Computed values

| Crystal | Symmetry | System | Method | Remark | Result |
|---|---|---|---|---|---|
| gas-phase oxidative-addition pathway from RhH(CO)₃ + HI to RhH₂I(CO)₃ | - | - | transition-state theory with Eckart tunneling on CCSD(T)//ωB97X-D3(BJ) | the same calculation in ωB97M-V missed its lab check on rates; part of the path wasn't followed, so the barrier may be higher; overstated, as the saddle lies below the reactants; may be far slower at low pressure; its basis overbinds saddles with such heavy atoms, so the barrier is probably too low | log10 k at 100 °C (high-pressure limit, k in cm³ molecule⁻¹ s⁻¹) -10.7; log10 k at 200 °C (high-pressure limit, k in cm³ molecule⁻¹ s⁻¹) -11.2; log10 k at 300 °C (high-pressure limit, k in cm³ molecule⁻¹ s⁻¹) -11.5; log10 k at 400 °C (high-pressure limit, k in cm³ molecule⁻¹ s⁻¹) -11.7 |
| hexagonal TaN | No. 187 | vacancy-assisted copper migration, replacing tantalum, with a tantalum-site vacancy as its partner | r²SCAN | not checked against measurements; activation energies built on it missed their lab check | in-plane migration barrier, (001) plane 2.97 eV; upper bound on the migration barrier for three-dimensional diffusion 4.55 eV; energy of the highest solute–vacancy exchange transition state above the lowest-energy solute–vacancy pair 1.05 eV |
| OH-terminated α-cristobalite SiO₂(101) bearing 4.9 single Si–OH groups per square nanometer | - | N atom (in a molecule with no bond to the surface; bonded to 2 C and Si; accepting an H bond from O) of intact adsorbed trimethyl(pyrrolidino)silane, θ = 0.61 nm⁻² | r²SCAN on r²SCAN+rVV10 geometries | - | ground-state partial charge on N from Bader analysis -1.46 e; QTAIM charge of N in the presence of the core hole, including the hole's charge -1.30 e; adsorbate Bader electron gain in the core-hole state (overstates charge transfer) 0.11 |
| amorphous HfO2 with 6.7 OH per nm² | - | reaction O-H* + MoF6 → O-MoF5* + HF (with that O pulled off the surface), 1.19 nm² cell, gas at 10 Pa | transition-state theory on r²SCAN+rVV10 | this method missed its lab check on sticking probabilities; a higher saddle may lie on the way; a lower path may exist; one patch of a glass that a learned potential made; other bonds change too; with estimated vibrations | log10 of the rate constant of the reverse reaction in s⁻¹ at 250 °C 8.3; log10 of the reaction probability at 250 °C 0.0 |
| outward hopping of atomic H at the Mo(110) facet | - | θ_H = 1.8 atoms/nm², lowest minimum 2.15–4.3 Å deep → lowest subsurface minimum ≤ 2.15 Å deep, tunneling excluded | r²SCAN+rVV10 + harmonic transition-state theory on rescaled rev-vdW-DF2 geometries and vibrations | - | rate constant at 200 °C expressed as log₁₀(k/s⁻¹) 9.4; rate constant at 300 °C expressed as log₁₀(k/s⁻¹) 10.1; rate constant at 400 °C expressed as log₁₀(k/s⁻¹) 10.6 |
| diamond cubic Si | No. 227 | point defect Nᵢ, charge 0, spin 1/2, about Cs symmetry, nucleus: Si with 4 Si at 2.36 to 2.45 Å, 5.66 Å from the atom with the most spin | DD-PBE0 on HSE06 geometries | the isotropic part lacks core polarization | Si-29 contact hyperfine constant -86.4 MHz; ²⁹Si dipolar hyperfine coupling T (A∥ = a_iso + 2T) -6.29 MHz |
| orthorhombic CuSe | No. 63 | r2SCAN-relaxed structure, a < b < c | HSE06 | - | Sharvin conductance per unit area through the (111) plane 0.378 ×10¹⁵ S/m² |
| OH-terminated amorphous Ta₂O₅ (4.7 OH nm⁻²) | - | (1-ethyl-1,4-cyclohexadiene)(ethylbenzene)ruthenium adsorbed, surface cell area 1.27 nm² | ωB97M-V//r²SCAN+rVV10 | not checked against measurements; one patch of a glass that a learned potential made; the slab has a lower form | adsorption energy of the intact molecule, negative when bound -1.61 eV |